Task: estimate the r2SCAN meta-GGA result for Cs2NaRhH6 (space group P-3m1, #164).
Answer: occupation n_5p per Cs atom 6.0, band center ε_5p − E_VBM of occupied Cs states -7.86 eV, occupation n_4d per Rh atom 8.4, band center ε_4d − E_VBM of occupied Rh states -0.91 eV, occupation n_1s per H atom 1.3 and band center ε_1s − E_VBM of occupied H states -1.78 eV

Task: estimate the r²SCAN+rVV10 result for KAuI2 (potassium diiodoaurate(I)) (space group R-3m, #166).
Answer: occupation n_3p per K atom 6.0, band center ε_3p − E_VBM of occupied K states -12.87 eV, occupation n_5d per Au atom 9.8, band center ε_5d − E_VBM of occupied Au states -1.76 eV, occupation n_5p per I atom 5.5 and band center ε_5p − E_VBM of occupied I states -1.42 eV

Task: estimate the r²SCAN+rVV10 result for Pt2Te (space group Cmcm, #63).
Answer: occupation n_5d per Pt atom 8.9, barycentre of the filled part of the Pt 5d band referenced to the Fermi energy -3.56 eV, occupation n_5s per Te atom 1.8, barycentre of the filled part of the Te 5s band referenced to the Fermi energy -12.29 eV, occupation n_5p per Te atom 4.0 and barycentre of the filled part of the Te 5p band referenced to the Fermi energy -4.41 eV

Q: What does r²SCAN+U give for Ce5Zr2O12 (space group C2/m)?
A: The occupation n_2p per O atom is 4.8 and the barycentre of the filled part of the O 2p band referenced to the Fermi energy is -4.00 eV.

Task: estimate the r²SCAN+rVV10 result for C14H10O5 (space group P-1, #2).
Answer: occupation n_2p per C atom 2.6, band center ε_2p − E_VBM of occupied C states -5.58 eV, occupation n_1s per H atom 0.6, band center ε_1s − E_VBM of occupied H states -6.40 eV, occupation n_2p per O atom 4.4 and band center ε_2p − E_VBM of occupied O states -5.07 eV

Q: What does r²SCAN+rVV10 give for Ag2AlAsSe4 (space group I-4, #82)?
A: The occupation n_4p per Se atom is 4.6 and the band center ε_4p − E_VBM of occupied Se states is -3.30 eV.

Q: What does r2SCAN meta-GGA give for RuZn3 (space group Pm-3m, #221)?
A: The occupation n_4d per Ru atom is 8.1, the barycentre of the filled part of the Ru 4d band referenced to the Fermi energy is -2.10 eV, the occupation n_3d per Zn atom is 10 and the barycentre of the filled part of the Zn 3d band referenced to the Fermi energy is -7.72 eV.

Q: What does r2SCAN meta-GGA give for CaV2O6 (space group C222)?
A: The occupation n_3d per V atom is 2.9, the band center ε_3d − E_VBM of occupied V states is -3.16 eV, the occupation n_2p per O atom is 4.8 and the band center ε_2p − E_VBM of occupied O states is -2.15 eV.

Q: What does r²SCAN+U give for Sr2Fe2(PO4)3F2 (space group P-1, #2)?
A: The occupation n_3d per Fe atom is 5.6, the band center ε_3d − E_VBM of occupied Fe states is -5.75 eV, the occupation n_3p per P atom is 1.0, the band center ε_3p − E_VBM of occupied P states is -4.93 eV, the occupation n_2p per O atom is 5.1 and the band center ε_2p − E_VBM of occupied O states is -2.79 eV.

Task: estimate the r2SCAN meta-GGA result for SrTi(BO3)2 (space group R-3, #148).
Answer: occupation n_3d per Ti atom 1.9, band center ε_3d − E_VBM of occupied Ti states -3.42 eV, occupation n_2p per B atom 1.0, band center ε_2p − E_VBM of occupied B states -4.27 eV, occupation n_2p per O atom 5.0 and band center ε_2p − E_VBM of occupied O states -2.54 eV

Q: What does r2SCAN meta-GGA give for LaNi4Ga6 (space group P-6m2)?
A: The occupation n_5d per La atom is 2.3, the barycentre of the filled part of the La 5d band referenced to the Fermi energy is -2.83 eV, the occupation n_4f per La atom is 0.2, the barycentre of the filled part of the La 4f band referenced to the Fermi energy is -1.74 eV, the occupation n_3d per Ni atom is 8.9 and the barycentre of the filled part of the Ni 3d band referenced to the Fermi energy is -2.01 eV.

Q: What does r²SCAN+rVV10 give for C7H3NO6U (space group P21/c, #14)?
A: The occupation n_6d per U atom is 1.7, the band center ε_6d − E_VBM of occupied U states is -3.40 eV, the occupation n_5f per U atom is 2.6, the band center ε_5f − E_VBM of occupied U states is -1.56 eV, the occupation n_2p per C atom is 2.5 and the band center ε_2p − E_VBM of occupied C states is -4.86 eV.

Q: What does r2SCAN meta-GGA give for La2Zn2Ge3 (space group Cmcm, #63)?
A: The occupation n_4s per Ge atom is 1.4, the barycentre of the filled part of the Ge 4s band referenced to the Fermi energy is -8.84 eV, the occupation n_4p per Ge atom is 3.1 and the barycentre of the filled part of the Ge 4p band referenced to the Fermi energy is -2.99 eV.

Task: estimate the r²SCAN+rVV10 result for CeI2F (space group P63/mmc, #194).
Answer: occupation n_5d per Ce atom 1.3, band center ε_5d − E_VBM of occupied Ce states -3.59 eV, occupation n_4f per Ce atom 1.2, band center ε_4f − E_VBM of occupied Ce states -0.24 eV, occupation n_5p per I atom 5.2 and band center ε_5p − E_VBM of occupied I states -2.35 eV

Task: estimate the r2SCAN meta-GGA result for TlGaGeF6 (space group C2, #5).
Answer: occupation n_2p per F atom 5.6 and band center ε_2p − E_VBM of occupied F states -3.36 eV

Task: estimate the r2SCAN meta-GGA result for La7Pt3 (space group P63mc).
Answer: occupation n_5d per La atom 2.2, barycentre of the filled part of the La 5d band referenced to the Fermi energy -1.62 eV, occupation n_4f per La atom 0.1, barycentre of the filled part of the La 4f band referenced to the Fermi energy -1.90 eV, occupation n_5d per Pt atom 8.8 and barycentre of the filled part of the Pt 5d band referenced to the Fermi energy -3.64 eV